alpha-quartz SiO2 in P3221 by WC → energy relative to the P41212 structure 3.61 meV/atom